Simulation summary

Task: estimate the DFT-HSE06 result for a (11-20)-oriented surface of V4AuSiC2 (space group #187) (5.8 Å thick film) (remark: doubtful: it includes the strain energy of another functional's geometry).
Answer: γ_surf 2.70 J/m2